Calculations on orthorhombic WCo5Pt6(010) surface (Cmmm, No. 65) (slab thickness = 5.7 Å) with r2SCAN meta-GGA yield an E_surf of 2.21 J/m^2.
Calculations on tetragonal CoSn4(100) surface (P4/nbm, No. 125) (slab thickness = 12.4 Å) with r2SCAN+rVV10 yield a work function of 4.26 eV.
With GGA-PBEsol, we obtain for a neutral Na vacancy in Na2Pd3O4 (Immm) (36-atom cell, from the pure elements) a defect formation energy of 2.04 eV.
With HSE06 hybrid DFT, we obtain for BaGa4 (I4/mmm) a computed energy gap of 0.00 eV.
Calculations on rhombohedral Pd2NiAu(11-20) surface (R-3m, No. 166) (slab thickness = 6.9 Å) with AM05 yield a D(E) averaged from about 0.2 eV below to about 0.2 eV above E_F of 1.502 states/eV per atom, a spin polarization near the Fermi level of -69.87 % and a max. atomic spin moment m_s of 0.911 Bohr magnetons.
Calculations on hexagonal CaAuAs(11-20) surface (P-6m2, No. 187) (slab thickness = 10.8 Å) with HSE12s yield a work function of 3.88 eV.
Calculations on trigonal CoAg2Cu3(10-10) surface (P-3m1, No. 164) (slab thickness = 4.6 Å) with PBEsol+DMFT yield a largest persistent d-electron local moment in the paramagnet of 1.262 Bohr magnetons, a highest instantaneous on-site magnetic moment of the d electrons of 1.729 Bohr magnetons and a m*/m_band of 3.281.
With HSE06 hybrid DFT, we obtain for a neutral N vacancy (site 4 of 6) in ZrTi4NbN6 (P3m1) (48-atom cell) (remark: doubtful: the cells may differ in a second way, such as a distortion that only some of them made, so their differences needn't come from the stated change) a D(E) averaged from about 0.4 eV below to about 0.4 eV above E_F of 0.321 states/eV per atom.
Calculations on a F-on-O substitution in cubic MoO2 (Fm-3m, No. 225) (1 of 32 replaced) with GGA-PBEsol yield a net spin magnetic moment per cell of 31 Bohr magnetons and a max. atomic spin moment m_s of 1.349 Bohr magnetons.
Calculations on rhombohedral La2ZnCrO6(11-20) surface (R-3, No. 148) (slab thickness = 11.1 Å) with r2SCAN meta-GGA yield a net spin moment of 0.20 μB per atom.
With GGA-PBEsol, we obtain for tetragonal SrRhCoSi2 (I-4m2, No. 119) a ΔH_f of -0.75 eV/atom.
Calculations on a sheet of monoclinic Sb6STe8 (Cm, No. 8) (thickness of 2 layers) with r2SCAN+D3(BJ) (remark: doubtful) yield an E_vac − E_VBM of 5.14 eV.
Calculations on triclinic PtTeSe3S (P1, No. 1) with r2SCAN meta-GGA (remark: doubtful: it includes the strain energy of another functional's geometry) yield a ΔH_f of -0.15 eV/atom.
Calculations on NaLi2Ba3SbBi2 (Amm2) with HSE06 hybrid DFT yield an average volume per atom of 34.2 Å³/atom.
With revTPSS, we obtain for rhombohedral Ta3W5 (R32, No. 155) a D(E) averaged from about 0.4 eV below to about 0.4 eV above E_F of 0.760 states/eV per atom.
Calculations on a H-on-N substitution in Ti2InN MAX phase (1 of 8 replaced) with SG4 yield a D(E) averaged from about 0.4 eV below to about 0.4 eV above E_F of 0.579 states/eV per atom.
Calculations on tetragonal SrSeO4(001) surface (I4_1/a, No. 88) (slab thickness = 12.1 Å) with HSE03 (remark: doubtful: it includes the strain energy of another functional's geometry) yield an E_surf of 0.38 J/m^2.
With r2SCAN+D3(BJ)-ATM, we obtain for an O-on-N substitution in orthorhombic In4NP3 (Pmm2, No. 25) (1 of 4 replaced) a substitution energy of -2.32 eV.
Calculations on monoclinic HfZr2TiS6O2 (C2, No. 5) with CAM-B3LYP (remark: doubtful: it includes the strain energy of another functional's geometry) yield an E_mix (ref. HfZr2TiO8 and HfZr2TiS8, both C222) of 209.3 meV atom⁻¹.
Calculations on Ti2RuCoSi2 (Pmn21) with PET-OMat-S (machine-learned potential) yield a Voigt–Reuss–Hill shear modulus of 80.36 GPa, a VRH-averaged elastic modulus E of 210.3 GPa, a ν_H of 0.308, a longitudinal wave velocity of the polycrystalline aggregate of 6.823 km s⁻¹, a transverse acoustic velocity v_T in polycrystalline form of 3.592 km s⁻¹ and a Debye temperature from elastic constants of 497.8 K.
Calculations on hexagonal NbPtGe (P-6m2, No. 187) with GGA-PBEsol yield a lowest q = 0 optical phonon frequency ν_opt (minus sign if imaginary) of 79.88 cm^-1.
With GGA-PBEsol, we obtain for a neutral missing Mg atom (8-fold site) in trigonal Mg6IrBi2 (P31m, No. 157) (27 atoms per supercell) (remark: doubtful: the result may have an error that comes from the set-up or the analysis) an average outward movement of the atoms coordinating the defect site of -0.322 Å.
With SevenNet-0 (machine-learned potential), we obtain for rhombohedral NaAlSnPbO6 (R3, No. 146) a Voigt–Reuss–Hill shear modulus of 55.63 GPa, a VRH-averaged elastic modulus E of 142.9 GPa, a C11 of 203.0 GPa, a C12 of 92.56 GPa, a C13 of 62.49 GPa and a C33 of 165.6 GPa.
With GGA-PBEsol, we obtain for Co substituting for Fe in HfFeAl5 (P4/mmm) (1 in 4) a substitution energy of -0.46 eV.
Calculations on a (0001) film of Ba2NiF6 (about 9 Å thick (on the ordered crystal's own axes), with Ca for the outermost Ba) with rVV10 yield an E_vac − E_VBM of 5.61 eV.
Calculations on a Hg-on-Tl substitution in rhombohedral SrTl2O2 (R-3m, No. 166) (1 of 14 replaced) with DFT-LDA yield a net spin magnetic moment per cell of 1 Bohr magnetons and a max. atomic spin moment m_s of 0.223 Bohr magnetons.
With rVV10, we obtain for a sheet of CrAlSe3 (P21/m) (1 layer) a ΔH_f of -0.56 eV/atom.
With rev-vdW-DF2, we obtain for a neutral missing Pt atom in cubic IrPtCuAl (F-43m, No. 216) (32-atom supercell, referenced to the pure elements) (remark: doubtful: it includes the strain energy of another functional's geometry) a defect formation energy of 1.56 eV.
Calculations on a (010) film of YPt2In (around 9 Å in thickness, indices relative to the ordered structure's axes) with GGA-PBEsol yield a work function of 4.24 eV.
Calculations on Fe substituting for Sn in SnS2 (Fd-3m) (6.25% Fe) with r2SCAN meta-GGA yield a net spin magnetic moment per cell of 2 Bohr magnetons and a max. atomic spin moment m_s of 2.123 Bohr magnetons.
Calculations on a neutral missing Li atom in trigonal LiIO3 (P3, No. 143) (30 atoms per supercell) with r2SCAN meta-GGA yield an average outward movement of the atoms coordinating the defect site of 0.150 Å and a maximum change in position of a host atom of 0.450 Å.
Calculations on tetragonal MgPd5Al4(110) surface (P4/mmm, No. 123) (slab thickness = 8.6 Å) with HSE06 hybrid DFT yield a work function of 4.63 eV.